First-principles data

1. chalcopyrite ZnSnAs2 in I-42d, (101) surface: r2SCAN+rVV10 (remark: may be polar) E_surf 0.9 J m-2
2. ordered Ga0.5Al0.5Cl2 in P21/c, (100)-oriented surface: r²SCAN E_surf 0.1 J m-2
3. VReBe4 in F-43m, (311)-oriented surface: r²SCAN E_surf 3.6 J m-2
4. Y2RuO6 in P21/c, (10-2) surface: r²SCAN E_surf 0.7 J m-2
5. sulvanite-type Cu3TaS4 in P-43m, (100)-oriented surface: r²SCAN (remark: may be polar) E_surf 0.7 J m-2
6. InZrS2 in P-3m1, (0001)-oriented surface: r2SCAN+rVV10 E_surf 0.3 J m-2
7. SrIn2P2 in P63/mmc, (10-11) surface: r²SCAN (remark: may be polar) E_surf 0.8 J m-2
8. LiNiAsO4 in Imma, (001)-oriented surface: r2SCAN+U (remark: may be polar) E_surf 1.4 J m-2
9. KNa2Sb in Fm-3m, (331)-oriented surface: r²SCAN E_surf 0.4 J m-2
10. ScNi in Pm-3m, (110)-oriented surface, nonmagnetic calculation: PBEsol E_surf 1.5 J m-2
11. MnAu8 in I4/mmm, (211)-oriented surface: r2SCAN+rVV10 E_surf 1.4 J m-2
12. Mg2InAsN4 in Pmn21, (010)-oriented surface: r²SCAN E_surf 1.4 J m-2